First-principles data

Ga₆ZnCdLi₂As₈ [#25]; HSE06; computed least direct gap: 0.90 eV
HgP₄ [#166]; HSE06+D3; computed least direct gap: 0.82 eV; density: 5.14 g/cm³; energy above competing phases: 73 meV/atom
Sb₃BO₆ [#4]; HSE06; computed least direct gap: 4.42 eV; computed band gap with spin-orbit coupling: 4.39 eV; density: 3.54 g/cm³; energy above competing phases: 32 meV/atom
VP₄ [#15]; HSE06; computed least direct gap: 1.26 eV
BS [#87]; HSE06; computed least direct gap: 3.29 eV
BeS₂ [#205]; HSE06; computed least direct gap: 2.54 eV; density: 2.90 g/cm³; energy above competing phases: 303 meV/atom
UMgAsN [P4/nmm]; HSE06; computed least direct gap: 0.61 eV
MgAs₂Cl₂ [#166]; HSE06+D3; computed least direct gap: 2.80 eV; density: 3.56 g/cm³; energy above competing phases: 44 meV/atom